Computed values

4H-SiC (P63mc), F on C's site, on the 2b site with 4 Si neighbours at a mean 1.88 Å by HSE06 -> distance from the F atom to its nearest neighbour, Si (charge +3) 2.15 Å, displacement of the F atom from the lattice site (charge +3) 0.04 Å, distance from the F atom to its nearest neighbour, Si (charge +1) 1.75 Å, displacement of the F atom from the lattice site (charge +1) 0.79 Å, distance from the F atom to its nearest neighbour, Si (charge 0) 1.67 Å, displacement of the F atom from the lattice site (charge 0) 0.77 Å
β-MoSi2 (P6222), interstitial F by DD-RSH-CAM -> distance from the F atom to its nearest neighbour, Si (charge +1) 1.74 Å, distance from the F atom to its nearest neighbour, Si (charge -1) 1.66 Å
Si, point defect F$_{i}$ by DD-RSH-CAM -> distance from the F atom to its nearest neighbour, Si (charge +1) 1.72 Å
alpha-quartz SiO2 (P3221), interstitial F by r²SCAN (remark: the guest may have taken a host atom's site) -> distance from the F atom to its nearest neighbour, Si (charge +1) 1.70 Å